Computed values

## monoclinic calcium thiosilicate (Ca2SiS4) (P21)
DFT-HSE06 results
computed minimum vertical gap between the valence and conduction bands: 4.06 eV
computed E_gap with SO coupling: 3.95 eV

## orthorhombic AgBiCa2S4 (Fmm2)
DFT-HSE06 results
computed minimum vertical gap between the valence and conduction bands: 1.40 eV
computed E_gap with SO coupling: 0.59 eV
computed direct band gap with SOC: 0.66 eV

## hexagonal O12RaSr2Y6 (P-6)
DFT-r2SCAN results
computed minimum vertical gap between the valence and conduction bands: 3.61 eV
computed E_gap with SO coupling: 3.63 eV

## cubic CdCl8Cs6 (Fm-3m)
r2SCAN+rVV10 results
computed minimum vertical gap between the valence and conduction bands: 4.49 eV

## orthorhombic yttrium oxytungstate (Y2WO6) (P212121)
GW (G0W0 from r2SCAN) results
computed minimum vertical gap between the valence and conduction bands: 5.47 eV
spectral weight of the quasiparticle peak at the VBM: 0.76
quasiparticle residue at the bottom of the conduction band: 0.80
computed E_gap with SO coupling: 5.39 eV
computed direct band gap with SOC: 5.39 eV

## SrCrF6 (C2/m)
GW (G0W0 from r2SCAN) results
computed minimum vertical gap between the valence and conduction bands: 3.24 eV
computed E_gap with SO coupling: 3.23 eV
VBM splitting between the two spin channels: 1.99 eV
CBM splitting between the two spin channels: 1.39 eV
spectral weight of the quasiparticle peak at the VBM: 0.71
quasiparticle residue at the bottom of the conduction band: 0.70

## orthorhombic aluminum niobate (AlNbO4) (Pbcn)
DFT-HSE06 results
computed minimum vertical gap between the valence and conduction bands: 4.34 eV
computed E_gap with SO coupling: 4.25 eV

## Rb3TlPu2Se6 (C2/m)
DFT-HSE06 results
computed minimum vertical gap between the valence and conduction bands: 0.61 eV

## orthorhombic AgAuO2 (Pmna)
DFT-HSE06 results
computed minimum vertical gap between the valence and conduction bands: 1.98 eV
computed E_gap with SO coupling: 1.59 eV
computed direct band gap with SOC: 1.98 eV

## monoclinic Cl7Tl4Y (C2/m)
DFT-HSE06 results
computed minimum vertical gap between the valence and conduction bands: 4.10 eV
computed E_gap with SO coupling: 3.69 eV
computed direct band gap with SOC: 3.91 eV

## triclinic C10H8MnN6O4S2 (P-1)
DFT-HSE06 results
computed minimum vertical gap between the valence and conduction bands: 2.09 eV

## FeGe(BO3)2 (P-1)
DFT-HSE06 results
computed minimum vertical gap between the valence and conduction bands: 3.94 eV

## monoclinic K2O12TeW3 (P21/c)
DFT-HSE06 results
computed minimum vertical gap between the valence and conduction bands: 3.82 eV
computed E_gap with SO coupling: 3.67 eV
computed direct band gap with SOC: 3.67 eV

## C14H13N3O4S2 (P-1)
DFT-HSE06 results
computed minimum vertical gap between the valence and conduction bands: 2.94 eV
computed E_gap with SO coupling: 2.82 eV

## SrMo3O6(PO4)2 (P21/m)
DFT-HSE06 results
computed minimum vertical gap between the valence and conduction bands: 2.26 eV

## monoclinic Cs2Ho2NpSe6 (C2/m)
r2SCAN+rVV10 results
remark: 4f levels left out
computed minimum vertical gap between the valence and conduction bands: 1.47 eV
computed E_gap with SO coupling: 1.27 eV

## monoclinic C7H7Br (P21)
DFT-HSE06 results
computed minimum vertical gap between the valence and conduction bands: 4.62 eV
computed E_gap with SO coupling: 4.32 eV

## orthorhombic AsS6Y3 (Cmc21)
DFT-HSE06 results
computed minimum vertical gap between the valence and conduction bands: 2.53 eV
computed E_gap with SO coupling: 2.45 eV

## monoclinic K2PaTe4Ti (P2/m)
DFT-HSE06 results
computed minimum vertical gap between the valence and conduction bands: 0.92 eV

## monoclinic Br6PbZr (C2/m)
DFT-HSE06 results
computed minimum vertical gap between the valence and conduction bands: 3.29 eV
computed E_gap with SO coupling: 3.00 eV
computed direct band gap with SOC: 3.00 eV

## monoclinic AsBe2P3Sn2 (C2)
DFT-r2SCAN results
computed minimum vertical gap between the valence and conduction bands: 1.25 eV
computed E_gap with SO coupling: 1.04 eV

## monoclinic AmCl6Cu (C2/m)
DFT-HSE06 results
computed minimum vertical gap between the valence and conduction bands: 1.53 eV

## tetragonal F18Nb3ORb5 (I4cm)
DFT-r2SCAN results
computed minimum vertical gap between the valence and conduction bands: 4.75 eV

## cubic K4O12Pu3Rb (Im-3m)
DFT-HSE06 results
computed minimum vertical gap between the valence and conduction bands: 2.51 eV